Calculated properties

[r2SCAN on r2SCAN+rVV10 geometries] t-ZrO2 (110) slab in vacuum (P42/nmc, 5 cation layers), indexed on a 3.6 × 3.6 × 5.2 Å cell, bare, held to its symmetry (remark: not checked against measurements): ΔE_bulk of the parent phase relative to the m-phase (P21/c) = 79.8 meV per cation